Computed values

PET-OMat-S (machine-learned potential) gives VCrMnSi in F-43m (remark: without LO-TO splitting) a highest zone-center phonon of 353 cm-1.
PET-OMat-S (machine-learned potential) predicts that V5W4Cr in P4/mmm (remark: without LO-TO splitting) has a highest zone-center phonon of 310 cm-1.